compound & symmetry & system & theory & remark & energy of substitution [eV] \\
\hline
ordered BaSe$_{0.75}$S$_{1.25}$ & P1 & Sb at the S position (site 4 of 5), 1 in 15 & PBE+D3(BJ) & doubtful: it includes the strain energy of another functional's geometry & 1.99 \\
WC-type NNb & - & Zr at the Nb position, 1 in 18 & PET-MAD-S 1.6 (machine-learned potential) & - & -0.76 \\
GeSi2N4 & R3m & C substituting for N (site 3 of 4), 1 in 16 & PBE & doubtful & 3.42 \\
N$_6$TiZr$_5$ & Pmmm & Nb at the Zr position (site 1 of 3), 1 in 10 & r2SCAN & - & 1.54 \\